Simulation summary

PbHg2Sn2S5 (I4/mmm, no. 139)
functional: DFT (PBEsol)
near-Fermi-level density of states (DOS, window half-width ≈ 0.4 eV): 0.176 states/eV per atom

rock-salt MgS(001) slab, d_slab = 13.1 Å
functional: DFT (PBEsol)
E_vac − E_CBM: 2.9 eV